{"compound": "thermal ALD of Ir on Ir(111) from IrH(PF3)4, then N2O", "system": "doses: 10 Pa for 2 s then 100 Pa for 10 s, with 5 s purges", "method": "a mean-field microkinetic model on rev-vdW-DF2 (worse than guessing on published processes)", "remark": "this model missed its lab check; self-limited growth", "net Ir growth per cycle (100 °C) [atoms/nm²]": 3.0, "net Ir growth per cycle (300 °C) [atoms/nm²]": 2.2}